## CaMgIn (space group I4/mmm)
LDA results
calculated band-gap energy: 0.00 eV

## AuAlS2 (space group R-3m)
WC results
calculated band-gap energy: 1.50 eV

## Pb2FeNaO6 (space group R3, #146)
HSE06 results
calculated band-gap energy: 0.98 eV

## Cu2MoTi3 (space group P4/mmm, #123)
HSEsol results
calculated band-gap energy: 0.00 eV

## AlW6Ge (space group Pm-3, #200)
HSE06 results
calculated band-gap energy: 0.00 eV

## Pb4Mg2TeSSe4 (space group C2/m, #12)
r2SCAN+rVV10 results
calculated band-gap energy: 0.69 eV

## Ga2CuAsS2 (space group I-4m2, #119), uniaxial [100] strain of +1%
HSE06 results
calculated band-gap energy: 1.08 eV

## TiScP2 (space group P4/mmm, #123)
r2SCAN results
calculated band-gap energy: 0.00 eV

## Nb2CSi (space group Pmm2, #25)
HSE12+SOC results
calculated band-gap energy: 0.00 eV

## AuPdCa2P2 (space group Amm2, #38)
HSE06 results
calculated band-gap energy: 0.00 eV

## ZnV4C2P (space group P-6m2, #187)
r2SCAN results
calculated band-gap energy: 0.00 eV

## ScSbSe3 (space group P21/m, #11), uniaxial [100] strain of -2%
LDA results
calculated band-gap energy: 0.50 eV